Calculations on Sc at the Sr position (Sc_{Sr}) in cubic perovskite CsSrF₃ (1 in every 8 substituted) with DFT (r2SCAN) (remark: doubtful: the moment doesn't fit the electron count, so bands are partly filled on this k-mesh) yield a net spin moment of the cell of 0.749 μB and a largest spin moment on one atom of 0.501 μB. Calculations on the PuOBr(100) surface (space group No. 129) (film 8.1 angstroms in thickness) with DFT (r2SCAN) (remark: doubtful) yield a density of states within about 0.2 eV of the Fermi level of 1.121 states/eV per atom and a spin polarisation near the Fermi level of 100 %. With hybrid DFT (HSE06), we obtain for the ordered Mg₀.₅Hg₀.₅O(001) surface (space group No. 15) (film 10.7 angstroms in thickness) a calculated smallest direct gap of 3.859 eV. Calculations on P at the O position (P_{O}) (site 1 of 5) in β-MgMoO₄ (space group No. 12) (1 in every 32 substituted) with DFT-PBEsol yield a net spin moment of the cell of 1 μB and a largest spin moment on one atom of 0.361 μB. With DFT-PBEsol, we obtain for Co3Cu2Al8 (space group Cmmm) a bulk modulus of 128 GPa. Calculations on Hf₄TiSSe₉ (space group No. 8) with HSEsol yield a calculated smallest direct gap of 0.843 eV. With MGGAC, we obtain for a neutral Sb vacancy in Al3PAsSb (space group C2221) (24-atom cell) a calculated widest gap near the Fermi level of 0.336 eV and a calculated gap between filled and empty levels of 0.000 eV. With DFT-PBEsol, we obtain for Ga₃SiCN₃ (space group No. 6) a volume of 11 Å³/atom. Calculations on the SrHOI(010) surface (space group No. 62) (film 8.4 angstroms in thickness) with PBEsol+D3(BJ) yield a calculated smallest direct gap of 4.054 eV. With HSE06+D3(BJ), we obtain for I at the Te position (I_{Te}) (site 2 of 3) in Sb₄Te₃ (space group No. 12) (1 in every 18 substituted) a calculated gap between filled and empty levels of 0.000 eV. With hybrid DFT (HSE06), we obtain for the In₆PSb₅(100) surface (space group No. 5) (film 6.8 angstroms in thickness) a calculated band gap of 0.8 eV. Calculations on the (100) surface of Na2ZnSiSe4 (space group I-4) (16.6 Å film) with DFT (r2SCAN) yield an ionization energy of 6.0 eV.